Computed values

| Compound | Symmetry | Theory | Surface energy σ [J m-2] |
|---|---|---|---|
| Al1 Cs1 Hg2 Se4(01-12) surface | #152 | r2SCAN meta-GGA | 0.24 |